Calculated properties

At the PBE0-D3(BJ)//ωB97X-D3(BJ) level, In(CH3)3 + H2O2 → In(CH3)2(OOH) + CH4 (gas-phase protonolysis) (remark: the same calculation in ωB97M-V missed its lab check on activation energies) shows an enthalpy of activation at 298 K (singlet pathway, from separated reactants) of 21.2 kJ mol⁻¹.
According to CCSD(T)//ωB97X-D3(BJ), the gas-phase oxidative addition PtCl2(CO) + HF → PtHCl2F(CO) (remark: the same calculation in ωB97M-V missed its lab check on activation energies; its basis overbinds saddles with such heavy atoms, so the barrier is probably too low) has an enthalpy of activation at 298 K (singlet pathway, from separated reactants) of 114.4 kJ mol⁻¹.
At the PW6B95-D3(BJ)//ωB97X-D3(BJ) level, the vapor-phase conversion of CuCl into CuH(GeH3)Cl via GeH4 oxidative addition (remark: the same calculation in ωB97M-V missed its lab check on activation energies) shows an enthalpic barrier at 298 K from infinitely separated reactants along the triplet reaction path of 237.9 kJ mol⁻¹.
At the r2SCAN-D4//ωB97X-D3(BJ) level, WCl5F + HF → WCl4F2 + HCl (gas-phase protonolysis) (remark: the same calculation in ωB97M-V missed its lab check on activation energies) shows an enthalpy of activation at 298 K (singlet pathway, from separated reactants) of 60.9 kJ mol⁻¹.
According to PBE0-D3(BJ)//ωB97X-D3(BJ), the gas-phase abstraction Al(C2H5)3 + H → Al(CH3CH)(C2H5)2 + H2 (remark: the same calculation in ωB97M-V missed its lab check on activation energies) has a H(TS) − H(separated reactants) at 298 K on the doublet (S = 1/2) surface of 3.1 kJ mol⁻¹.
At the r2SCAN-D4//ωB97X-D3(BJ) level, the vapor-phase abstraction reaction of Ta(CH3)3Cl2 with oxygen atoms producing Ta(CH2)(CH3)2Cl2 and OH (remark: the same calculation in ωB97M-V missed its lab check on activation energies; the saddle lies below the separated products) shows an enthalpic barrier at 298 K from infinitely separated reactants along the triplet reaction path of -172.5 kJ mol⁻¹.
At the PW6B95-D3(BJ)//ωB97X-D3(BJ) level, the vapor-phase conversion of CuI into Cu(C2H5)I2 via CH3CH2I oxidative addition (remark: the same calculation in ωB97M-V missed its lab check on activation energies; backside and radical paths weren't searched) shows an enthalpic barrier at 298 K from infinitely separated reactants along the triplet reaction path of 169.7 kJ mol⁻¹.
At the PBE0-D3(BJ)//ωB97X-D3(BJ) level, the gas-phase proton-transfer ligand exchange between SiH3N(CH3)2 and CH3CH2OH forming SiH2(N(CH3)2)(OCH2CH3) + H2 (remark: the same calculation in ωB97M-V missed its lab check on activation energies) shows an enthalpy of activation at 298 K (singlet pathway, from separated reactants) of 98.9 kJ mol⁻¹.
According to PW6B95-D3(BJ)//ωB97X-D3(BJ), the gas-phase protolysis Co(EtCp)2 + CH3OH → Co(CH3O)(EtCp) + EtCpH (EtCpH: 1-ethylcyclopentadiene) (remark: the same calculation in ωB97M-V missed its lab check on activation energies; the saddle lies below the separated products; part of the path wasn't followed, so the barrier may be higher) has a H(TS) − H(separated reactants) at 298 K on the doublet (S = 1/2) surface of 103.0 kJ mol⁻¹.
According to r2SCAN-D4//ωB97X-D3(BJ), the gas-phase protolysis Ni(CH2CHCH2)Cp + HN(CH3)2 → Ni(N(CH3)2)Cp + CH3CHCH2 (remark: the same calculation in ωB97M-V missed its lab check on activation energies; the saddle lies below the separated products) has an enthalpy of activation at 298 K (singlet pathway, from separated reactants) of 52.3 kJ mol⁻¹.
At the r2SCAN-D4//ωB97X-D3(BJ) level, AlH(CH3)2 + HBr → AlH(CH3)Br + CH4 (gas-phase protonolysis) (remark: the same calculation in ωB97M-V missed its lab check on activation energies) shows an enthalpy of activation at 298 K (singlet pathway, from separated reactants) of -20.4 kJ mol⁻¹.
At the CCSD(T)//ωB97X-D3(BJ) level, HfCl3F + HF → HfCl2F2 + HCl (gas-phase protonolysis) (remark: the same calculation in ωB97M-V missed its lab check on activation energies; its basis overbinds saddles with such heavy atoms, so the barrier is probably too low) shows an enthalpy of activation at 298 K (singlet pathway, from separated reactants) of -3.1 kJ mol⁻¹.
According to PW6B95-D3(BJ)//ωB97X-D3(BJ), the exchange reaction SiF(CH3)3(g) + Al(CH3)3(g) → Si(CH3)4(g) + Al(CH3)2F(g) (remark: not checked against measurements) has an enthalpy of activation at 298 K (singlet pathway, from separated reactants) of 62.2 kJ mol⁻¹.
According to r2SCAN-D4//ωB97X-D3(BJ), Hf(CH3O)(OH)3 + H2O → Hf(OH)4 + CH3OH (gas-phase protonolysis) (remark: the same calculation in ωB97M-V missed its lab check on activation energies; the saddle lies below the separated products) has an enthalpy of activation at 298 K (singlet pathway, from separated reactants) of -25.1 kJ mol⁻¹.
At the r2SCAN-D4//ωB97X-D3(BJ) level, MoO(OH)2Cl2 + H2O → MoO(OH)3Cl + HCl (gas-phase protonolysis) (remark: the same calculation in ωB97M-V missed its lab check on activation energies; the saddle lies below the separated products) shows an enthalpy of activation at 298 K (singlet pathway, from separated reactants) of -6.5 kJ mol⁻¹.
At the PW6B95-D3(BJ)//ωB97X-D3(BJ) level, the gas-phase protolysis HfFI3 + HI → HfI4 + HF (remark: the same calculation in ωB97M-V missed its lab check on activation energies) shows an enthalpy of activation at 298 K (singlet pathway, from separated reactants) of 39.3 kJ mol⁻¹.